DFT results

According to r²SCAN+rVV10, the reaction MeOH → OMe* + H* (dissociative adsorption) on (110)-oriented W surface carrying 50% of a monolayer of O in threefold hollows with 2×1 ordering (slab model with a 1.13 nm² lateral cell) has a Bader partial charge of the reacting tungsten atom at the transition state of 0.41 e and a Bader partial charge of the reacting hydrogen atom at the transition state of 0.64 e.